Computed values

With r2SCAN+rVV10, we obtain for an O atom (in a molecule with no bond to the surface; bonded to C; accepting 2 H bonds from O) of intact adsorbed acetylacetone (enol) on low-cristobalite SiO2 (101) facet carrying trimethylsilyloxy groups at 2.4/nm² and OH at 2.4/nm² (coverage 0.61 per nm²) (remark: one of several forms of this termination; at best metastable, as a reacted form is lower) a bond length d(O-C) of 1.27 Å, a shortest H···acceptor distance among hydrogen bonds accepted from O of 1.52 Å and a perpendicular height above the outermost heavy atom of the adsorbate-free substrate of -0.9 Å.